DFT results

ordered Zr0.8Ti0.2C (space group C2/m), Sc atom occupying a Zr lattice site (ScZr) (site 1 of 2), 1 out of 12 | HSE06 (remark: doubtful: it includes the strain energy of another functional's geometry) | ΔE_sub 1.22 eV
TaAs (space group I41md), Ag atom occupying a Ta lattice site (AgTa), 1 out of 18 | HSE06 (remark: doubtful: it includes the strain energy of another functional's geometry) | ΔE_sub 3.92 eV
BaAl2Ge2 (space group I4/mmm), Sn atom occupying a Ge lattice site (SnGe), 1 out of 10 | r2SCAN (remark: doubtful: it includes the strain energy of another functional's geometry) | ΔE_sub 0.49 eV
Cs2NbSeCl5 (space group I4mm), Te atom occupying a Se lattice site (TeSe), 1 out of 4 | LDA (remark: doubtful: it includes the strain energy of another functional's geometry) | ΔE_sub 0.91 eV